Crystal & Case & Functional & Remark & log10 of the reverse rate coefficient in s⁻¹ per surface site at 300 °C, for unit coverages of the reacting species \\
\hline
reaction Ru(dmbd)(CO)3* + O* → Ru(dmbd)(CO)2* + CO2* on Ru(0001) & dmbd: 2,3-dimethylbutadiene & harmonic transition-state theory on r2SCAN+rVV10//rev-vdW-DF2 & the same calculation in rev-vdW-DF2 missed its lab check on barriers; only an estimate, as no saddle converged & 4.9 \\